{"formula": "Bi2OSe2", "sg": "C2/m", "xc": "rVV10", "atomic volume [Å^3/atom]": 26}
{"formula": "Ni3Fe2", "sg": "I4/mmm", "xc": "PBEsol", "atomic volume [Å^3/atom]": 11}
{"formula": "HgCu2SiSe4", "sg": "I-42m", "xc": "OFR2", "atomic volume [Å^3/atom]": 22}
{"formula": "BeZn3Te4", "sg": "I-42m", "case": "+1% biaxial strain in the (001) plane", "xc": "WC", "atomic volume [Å^3/atom]": 26}
{"formula": "InZr2N", "sg": "P63/mmc", "case": "+2% (11-20) biaxial strain", "xc": "PET-OMAD-S (machine-learned potential)", "atomic volume [Å^3/atom]": 17}
{"formula": "ScLa2Ge2", "sg": "Immm", "xc": "r2SCAN+SOC", "atomic volume [Å^3/atom]": 26}
{"formula": "CuAuZr4", "sg": "Cmmm", "xc": "r2SCAN+rVV10", "atomic volume [Å^3/atom]": 20}
{"formula": "Li2RbCsSe2", "sg": "P4mm", "xc": "r2SCAN", "atomic volume [Å^3/atom]": 28}